{"compound": "WRu12", "space_group": "Im-3", "system": "(001) surface, 10.7 Å film", "method": "r2SCAN+SOC", "work function [eV]": 4.82}